Computed values

## palmierite-type Sr3(PO4)2
HSE06 results
theoretical Eg: 7.4 eV

## MnFeGa [P63/mmc], (10-13) surface
r²SCAN results
surface energy: 1.7 J m⁻²

## SiTe2 [Ibam], scheme: MBD, parts: chains
HSE06+TS results
interchain binding energy (HSE06+TS): 123 meV/Å

## Fe13Ga3 [Amm2], (001) surface
r²SCAN results
surface energy: 2.1 J m⁻²

## akimotoite (MgSiO3)
r²SCAN results
net magnetization: 0.0 Bohr magnetons per atom

## Sc2Ti2O7 [C2/m]
G0W0@r²SCAN, before the exciton results
theoretical Eg (G0W0, no excitonic correction): 5.97 eV

## NaGeSbO5 [C2/c]
r²SCAN+rVV10 results
net magnetization: 0.0 Bohr magnetons per atom

## Fe9Co7 [Pm-3m]
r²SCAN results
net magnetization: 2.4 Bohr magnetons per atom

## CaPbN2 [P-4m2], ISPIN = 1
r²SCAN results
calculated density: 6.33 g/cm^3
atomisation energy per atom: 3.66 eV/atom
total DOS at the Fermi energy: 0.011 per eV per atom

## CrCoIr2 [Pmm2]
r²SCAN results
remark: the magnetic order is undecided
net magnetization: 0.1 Bohr magnetons per atom

## Hf2NbIn [P4/mmm]
r²SCAN results
elastic shear modulus: 49 GPa
Young's modulus: 129 GPa

## KNi3(PO4)(P2O7) [P21/c]
r²SCAN+U results
bulk elastic modulus: 86 GPa

## pyrophanite (MnTiO3) [R-3]
r²SCAN+U results
elastic shear modulus: 69.1 GPa
Young's modulus: 183 GPa

## Li4AgF5 [R-3m]
AFQMC on cohesion (with the RPA's size correction) results
E_coh (AFQMC): 4.11 eV/atom
correlation share of E_coh: 28.2 %

## Zr2PbC MAX phase
r²SCAN results
calculated density: 8.92 g/cm^3
ΔE vs. competing phases: -37 meV atom⁻¹
atomisation energy per atom: 6.24 eV/atom
total DOS at the Fermi energy: 0.41 per eV per atom
expt.: density = 9.2 g/cm³ (M2AX (211 MAX phase), theoretical density from lattice parameters)

## GdCuO3 [R-3c]
r²SCAN+U results
elastic shear modulus: 75 GPa
Young's modulus: 198 GPa